{"formula": "Hf2ZrNi4Sb4", "sg": "I-42m", "case": "neutral Sb interstitial, 33-atom cell", "xc": "HSE06 hybrid DFT", "computed widest gap in the density of states around E_F [eV]": 0.586, "computed occupied-unoccupied gap [eV]": 0.000}
{"formula": "Al2CuTi3", "sg": "P2/m", "case": "(001) face, 20.5 Å thick layer", "xc": "rev-vdW-DF2", "density of states within about 0.2 eV of the Fermi energy [states/eV per atom]": 1.091}
{"formula": "Cu4Sb4SeS3Te4", "sg": "Pm", "xc": "HSE06+D3(BJ)", "remark": "doubtful: it includes the strain energy of another functional's geometry", "CuSbSeTe–CuSbSTe mixing energy (R-3m endmembers as reference) [meV per atom]": 0.749}
{"formula": "Mo3Zn", "sg": "Pm-3n", "case": "Cd substituting for Zn, 1 in 8", "xc": "r2SCAN+SOC", "substitution energy E_sub [eV]": 1.35}
{"formula": "CoNi4Cu3", "sg": "P1", "xc": "PBEsol+DMFT", "computed band gap E_g [eV]": 0.00}
{"formula": "NiAu2", "case": "(001) film, about 13 Å thick, with Ag for the outermost Au", "xc": "HSE06 hybrid DFT", "density of states within about 0.2 eV of the Fermi energy [states/eV per atom]": 0.270, "spin polarization P close to the Fermi level [%]": -2.05, "maximum spin magnetic moment on a single atom [μ_B]": 1.008}
{"formula": "HfBa2Te4", "sg": "P21/m", "case": "vanadium-on-hafnium substitution, 1/4 substitution", "xc": "r2SCAN meta-GGA", "substitution energy E_sub [eV]": 1.76}
{"formula": "Ru2BaO6", "sg": "Pbam", "xc": "r2SCAN+D3(BJ)-ATM", "volume per atom [Å³/atom]": 12.8}
{"formula": "GaV3O8", "sg": "P1", "case": "Se_O defect (site 6 of 8), 1/24 substitution", "xc": "HSE06 hybrid DFT", "remark": "doubtful: it includes the strain energy of another functional's geometry", "substitution energy E_sub [eV]": 4.03}
{"formula": "Hg4Sr3ZnO8", "sg": "R-3m", "xc": "r2SCAN meta-GGA", "electron band mass [m_e]": 0.57}
{"formula": "Ba2YPdO6", "sg": "Fm-3m", "case": "La substituting for Y, 1 in 4", "xc": "HSE06 hybrid DFT", "substitution energy E_sub [eV]": 1.08}
{"formula": "Ag6RbCsSe4", "sg": "Cm", "xc": "PET-OMat-S (machine-learned potential)", "VRH shear modulus G [GPa]": 10.39, "Hill Young's modulus E_H [GPa]": 27.57, "highest zone-center phonon frequency of the computed cell [1/cm]": 160.5, "CsAg3Se2–RbAg3Se2 mixing energy (C2/m endmembers as reference) [meV per atom]": 1.551, "ν_VRH": 0.326, "isotropic aggregate V_P [km s⁻¹]": 2.562}